Neutral antisite Zn on the Y sublattice (ZnY) in Zn2IrY3Mg3 [P31m] (vs. pure elements, 27 atoms/cell) was studied in r2SCAN+SOC (remark: doubtful: it includes the strain energy of another functional's geometry), where its defect formation energy equals 1.5 eV.
Within r2SCAN+D3(BJ)-ATM, neutral interstitial H (H_i) in Y2GeCl2 [R-3m] (vs. pure elements, 35 atoms/cell) is found to have a defect formation energy of 0.4 eV.
A neutral Cl vacancy (site 1 of 2) in orthorhombic CsPbCl3 [Pnma] (40-atom cell, from the pure elements) was studied in PET-MAD-S 1.6+D3(BJ) (machine-learned potential), where its defect formation energy equals 3.7 eV.
Neutral interstitial N (N_i) in TiHf3C2N2 [C2/m] (vs. pure elements, 48 atoms/cell) was studied in SG4 (remark: doubtful: it includes the strain energy of another functional's geometry), where its defect formation energy equals 2.8 eV.
A neutral missing H atom (VH) (site 1 of 2) in CaH4SeO6 [C2/c] (vs. pure elements, 24 atoms/cell) was studied in GAM, where its defect formation energy equals 3.2 eV.
A neutral missing Ta atom (VTa) in TaTiGe [I4/mmm] (vs. pure elements, 30 atoms/cell) was studied in vdW-DF3-opt1 (remark: doubtful: it includes the strain energy of another functional's geometry), where its defect formation energy equals 1.5 eV.
A neutral missing Si atom (VSi) (site 4 of 5) in PdPt7Ge3Si5 [Pm] (vs. pure elements, 32 atoms/cell) was studied in r²SCAN, where its defect formation energy equals 1.0 eV.
Within GGA-PBEsol, a neutral Hf vacancy (18-fold site) in Hf2Co12Si7 [P-6] (42-atom cell, from the pure elements) (remark: doubtful) is found to have a defect formation energy of 4.6 eV.
Within r²SCAN, a neutral missing Ca atom (VCa) (17-fold site) in In8Mg3Ca3 [C2/m] (vs. pure elements, 28 atoms/cell) is found to have a defect formation energy of 2.0 eV.
Neutral antisite Se on the Ge sublattice (SeGe) (next to 1 S) in Ge6SSeTe4 [Pm] (vs. pure elements, 24 atoms/cell) was studied in r²SCAN, where its defect formation energy equals 0.6 eV.
Within r2SCAN+D3(BJ)-ATM+SOC, a neutral missing In atom (VIn) (site 2 of 2) in InScYN3 [C2] (vs. pure elements, 48 atoms/cell) (remark: doubtful: it includes the strain energy of another functional's geometry) is found to have a defect formation energy of 5.5 eV.
A neutral missing Si atom (VSi) (site 5 of 5) in ordered Sn0.375Si0.625 [Pm] (supercell size: 32 atoms, chemical potential limit: Sn-rich) was studied in SevenNet-0 (machine-learned potential), where its defect formation energy equals 1.3 eV.